Simulation summary

Hf₂GeSiO₈ [C2], point defect Ta_Hf (site 2 of 2), 1 out of 4 | GGA-PBE (remark: doubtful: it relaxed to a cell whose proportions differ from the given one's by over 8%) | M_tot per cell 0.999 μB | highest spin magnetic moment among all atomic sites 0.712 μB
CuTe₂Cl [P2₁/c], two-dimensional crystal, 3L | rev-vdW-DF2 | EA 4.65 eV
MgGeP2 [I-42d] | vdW-DF-cx | volume 22.8 A^3/atom
CuAl2-type NiZr₂ (101) surface, thickness t = 8.2 Å | GGA-PBE | density of states within about 0.2 eV of the Fermi energy 1.268 states/eV per atom
Na3As-type trisodium phosphide (0001) surface, thickness t = 13.3 Å | HSE03 | calculated Eg 0.86 eV
hexagonal lanthanum tribromide [P6₃/m] | GGA-PBEsol | highest phonon frequency at q = 0 for the cell used in the calculation 155.8 cm⁻¹
Mo8MnCoPt2Ni4 [I4/mmm] | r²SCAN | density of states within about 0.4 eV of the Fermi energy 0.673 states/eV per atom | DOS spin polarization near EF 9.59 % | highest spin magnetic moment among all atomic sites 1.558 μB | energy relative to the composition-weighted average of Mo₄CoPtNi₂ and Mo₄MnPtNi₂ in their P4/mmm forms -3.756 meV atom⁻¹
monoclinic KO3Cl [P21/m], (010) surface, 11.2 Å film | HSE06@PBE | VBM depth below vacuum 7.79 eV